DFT-PBEsol gives Ta3C2 (P-3m1) a calculated band gap Eg of 0.0 eV.